Simulation summary

| compound | space group | case | method | remark | E_form [eV/atom] |
|---|---|---|---|---|---|
| potassium monofluorophosphate (K₂PO₃F) | Pnma, orthorhombic | - | LDA | doubtful: it includes the strain energy of another functional's geometry | -2.68 |
| Cd1 Mg3 Te6 Zn2 | P31m, trigonal | - | r2SCAN | - | -0.80 |
| In4Ga2As3Sb3 | Cm | - | PET-MAD-S 1.6 (machine-learned potential) | - | -0.27 |
| ordered In₀.₂₅Ga₀.₂₅Al₀.₅Sb | P222, orthorhombic | - | PBEsol | - | 0.02 |
| Ruddlesden–Popper Li₂SrNb₂O₇ | Cmcm, orthorhombic | - | r2SCAN+rVV10 | doubtful: it includes the strain energy of another functional's geometry | -2.89 |
| Bi2Te3 | R-3m | sheet, 1 layer | PBE | doubtful: it includes the strain energy of another functional's geometry | -0.22 |
| ordered Al₀.₃₇₅Ga₀.₆₂₅Te₀.₂₅Se₀.₃₇₅S₀.₃₇₅ | P3m1, trigonal | - | PBE+D3(BJ) | - | -0.57 |
| HfPt2Se2S3Te | Cm | - | optB88-vdW | - | -0.77 |